First-principles data

* tetragonal NbSiO₄ (I4₁/a), point defect V_Si⁰, Si-rich: r2SCAN ΔE_f 3.35 eV
* YCr(BO3)2 (R-3), neutral Cr vacancy, Cr-rich: r2SCAN ΔE_f 9.43 eV
* SiSe (Cmc21), neutral Se vacancy, Se-rich: r2SCAN ΔE_f 2.08 eV
* orthorhombic Cd₂BaO₃ (Pmmn), point defect V_Cd⁰, Cd-rich: r2SCAN ΔE_f 3.95 eV
* K2CuVSe4 (Fddd), neutral Cu vacancy, Cu-rich: r2SCAN ΔE_f 1.56 eV
* tetragonal Pt₂BaS₃ (P4₁2₁2), point defect V_S⁰, S-rich: HSE06 ΔE_f 2.78 eV
* trigonal Bi₄AgTe₇ (P-3m1), point defect V_Te⁰, Te-rich: r²SCAN+rVV10 ΔE_f 0.42 eV
* cubic Hf₃CaN₄ (Pm-3m), point defect V_N⁰, N-rich: r2SCAN ΔE_f 3.96 eV
* tetragonal SnLi₂N₂ (I-42d), point defect V_N⁰, N-rich: r2SCAN ΔE_f 2.00 eV
* Ga4TiO8 (C2/m), neutral O vacancy, O-rich: r2SCAN ΔE_f 4.20 eV
* rhombohedral Nb₃TiO₆ (R-3), point defect V_O⁰, O-rich: r²SCAN+U ΔE_f 6.02 eV
* orthorhombic InSc₂Se₄ (Cmcm), point defect V_Se⁰, Se-rich: r2SCAN ΔE_f 1.71 eV
* trigonal BiGeTe₃ (P-31m), point defect V_Te⁰, Te-rich: r²SCAN+D4 ΔE_f 1.21 eV
* monoclinic Pt₂Ni₅ (C2/m), point defect V_Ni⁰, Ni-rich: r2SCAN ΔE_f 1.17 eV
* Mn3Cr(PO4)4 (Pm), neutral Cr vacancy, Cr-rich: r²SCAN+U ΔE_f 9.86 eV
* α-cobalt(II) pyrophosphate (P2₁/c), point defect V_O⁰, O-rich: r²SCAN+U ΔE_f 4.38 eV